Calculated properties

ordered In₀.₅Ga₀.₅S (#164) by LDA -> hole mass (harmonic mean over directions) 0.259 m_e
ordered Zn₀.₂₅Cd₀.₇₅Se (#121) by HSE06 -> calculated smallest direct gap 1.522 eV
WMoN (R3m), at 4.5 GPa by WC -> density of states within about 0.2 eV of the Fermi level 0.542 states/eV per atom, mean Fermi velocity 4.096 10⁵ m/s
2H-SiC (#186), (101̄0) in-plane biaxial strain of -0.8% by GFN1-xTB (tight binding) -> calculated smallest direct gap 4.237 eV; vs measured: unstrained SiC (cubic, F-43m): smallest direct gap 6.0 eV (300 K)